{"compound": "β-Si3N4(0001) with 6.0 NH2 and 6.0 NH per nm²", "system": "band of the Si-N stretch of NH2 bonded to Si (mixed with the motion of the slab's own bonds; 2 modes per cell) at the reacting site after the step N-H* + RuCp2 → N-Ru(C5H5)* + CpH, 1.5 nm² cell", "method": "r2SCAN+rVV10", "remark": "such values missed their lab check in r2SCAN+rVV10; the product may have lower forms", "harmonic wavenumber of the band's lowest mode [cm-1]": 855, "harmonic wavenumber of the band's highest mode [cm-1]": 865}
{"compound": "freestanding GaN thin film with (0001) orientation and 7 cation layers derived from the wurtzite structure (P63mc)", "system": "(2×2) surface cell, OH⁻ on the positive face and H⁺ on the negative face, 3 of each added per 35 Å²", "method": "r2SCAN+rVV10", "remark": "the same calculation in HSE06 missed its lab check; sensitive to the arrangement of H; the k-mesh can miss a band edge", "ionisation energy (from the bulk band edge, polarization's positive face) [eV]": 5.19, "ionisation energy (from the bulk band edge, polarization's negative face) [eV]": 4.23}
{"compound": "PtAl2 intermetallic", "space_group": "Fm-3m", "system": "CaF2 prototype, tensile axis ∥ [100], constant hydrostatic P = 8 GPa, other σ_ij relaxed, σ = ε = 0 under pressure alone", "method": "DFT (PBEsol)", "remark": "past the first instability in r2SCAN", "true tensile stress (at 55% tensile strain) [GPa]": 46.0, "true tensile stress (at 57.5% tensile strain) [GPa]": 45.9, "true tensile stress (at 60% tensile strain) [GPa]": 45.6, "true tensile stress (at 62.5% tensile strain) [GPa]": 44.6}
{"compound": "diamond-cubic Ge", "space_group": "Fd-3m", "system": "C on Ge's site next to N on Ge's site, at the measured lattice, charge 0, spin 1/2, about C3v symmetry, nucleus: Ge with 4 Ge at 2.44 to 2.45 Å, 6.4 Å from the atom with the most spin, mean of 3 alike", "method": "hybrid DFT (HSE06)", "remark": "the isotropic part lacks core polarization", "principal ⁷³Ge hyperfine value (smallest in size) [MHz]": -1.49, "principal ⁷³Ge hyperfine value (middle in size) [MHz]": -1.51, "principal ⁷³Ge hyperfine value (largest in size) [MHz]": -2.93}
{"compound": "a-In-Zn-O (cation ratio In:Zn = 1:2)", "system": "O atom (bonded to 3 In and 1 Zn at 2.02 to 2.26 Å), no defects, quench #3", "method": "LAK on r2SCAN geometries", "remark": "such values missed their lab check; a learned potential made the glass", "quadrupole coupling C_Q of ¹⁷O [MHz]": -2.59}
{"compound": "wurtzite-structure AlN with 33.3% of its cation sites occupied by Y", "system": "(0001)-oriented film at -2% epitaxial strain, biaxial, one Al32Y16N48 special quasirandom structure, uniform switching through the hexagonal layered (h-BN-type) phase", "method": "DFT (PBEsol)", "remark": "not checked against measurements", "switching barrier [meV per formula unit]": 409.1, "energy of the reversed state relative to the start, with the dopants left in place [meV per formula unit]": 2.4}
{"compound": "amorphous In-Ga-Zn oxide (In:Ga:Zn = 2:3:1)", "system": "In atom (with a share of the trapped electrons; neighbours O at 2.17, 2.20 and 2.29 Å; nearest metal In at 2.92 Å; 4.08 Å from the defect) at an O vacancy holding one H (charge -1; as H on metal; the missing O was bonded to 2 In and 2 Ga; nearest metals Ga at 1.8 Å, In at 2.4 Å, Ga at 2.5 Å, In at 3.1 Å and In at 3.3 Å)", "method": "HSE06 ΔSCF on r2SCAN geometries", "remark": "not checked against measurements; a learned potential made the glass; it may ionize in a larger cell; metals trap two of the electrons, and in HSE06 such forms are almost never as stable as charge +1; without the cell's charged background, about 0.2 eV higher per unit of positive charge", "core-level In 3d binding-energy shift (relative to its element's mean in the defect-free film) [eV]": -0.63}
{"compound": "reaction Mo(N(CH3)2)4* → Mo(N(CH3)2)3* + N(CH3)2* on Si-terminated tetragonal MoSi2(112)", "method": "RPBE//rev-vdW-DF2", "remark": "this method puts whole depositions too far uphill", "reaction energy (each species adsorbed separately) [eV]": -2.77}
{"compound": "amorphous phase of In-Ga-Zn-O with 3:1:1 cation stoichiometry", "system": "Ga atom (bonded to 5 O; 3.94 Å from the defect) at interstitial H (charge -1; as H on metal; nearest metals In at 1.8 Å, In at 2.2 Å, In at 2.8 Å, Ga at 3.6 Å and In at 3.6 Å)", "method": "DFT (r2SCAN)", "remark": "not checked against measurements; a learned potential made the glass; the structure isn't a minimum in HSE06; usually not the lowest form at this charge; includes a lasting rearrangement of the glass; without the cell's charged background, about 0.2 eV higher per unit of positive charge; with the core hole its sign may differ", "initial-state Ga 1s binding-energy shift (relative to its element's mean in the defect-free film) [eV]": -0.46, "initial-state Ga 1s binding-energy shift (relative to the same atom without the defect) [eV]": -0.20}
{"compound": "MgZn7Se8", "space_group": "F-43m", "system": "Er on Mg's site, an ordered alloy, in the growth that favours it most, with chemical potentials relative to the elements of -2.82 eV for Er and -1.24 eV for Mg", "method": "r2SCAN with HSE06 band edges + a hydrogenic model with r2SCAN's band mass", "remark": "the guest's 4f shell is frozen; not checked against measurements", "formation energy with Fermi level at valence band top (charge 0) [eV]": 2.09}
{"compound": "Sc", "space_group": "P6_3/mmc", "system": "brittle cleavage parallel to the (01-12) crystallographic plane, cleaved between atomic layers spaced 1.29 Å apart", "method": "RPBE on rescaled r2SCAN geometries", "remark": "not checked against measurements", "relaxed work of separation (both faces together, in the 1×1 cell) [J/m²]": 2.28, "rigid work of separation (both faces together, unrelaxed) [J/m²]": 2.40, "peak traction (in rigid separation, estimated at r2SCAN's peak opening) [GPa]": 9.96}
{"compound": "a-SiO2 with 4.1 surface OH sites per nm²", "system": "band of the bend of OH bonded to Si (the higher in wavenumber of 2 such; 2 modes per cell) at the reacting site before the step O-H* + O-MoCl4* → (O)2MoCl3* + HCl (earlier: MoCl5 binds at O-H and loses Cl as HCl), lateral cell size 1.5 nm²", "method": "r2SCAN+rVV10", "remark": "such values missed their lab check in r2SCAN+rVV10; one small patch, and a learned potential made the glass", "harmonic wavenumber of the band's lowest mode [cm-1]": 877, "harmonic wavenumber of the band's highest mode [cm-1]": 896}